First-principles data

La₂O₃(0001) (hexagonal phase, clean surface), Ru atom (bonded to 4 O, and to O of the surface) of intact adsorbed RuO4, 0.83 nm⁻² coverage by r2SCAN ΔSCF on r2SCAN+rVV10 geometries (remark: not checked against measurements; less sure for a transition metal in a compound) -> Ru 3d5/2 BE shift, initial-state part (reference: Ru bonded to 4 O in gas-phase RuO₄) -0.83 eV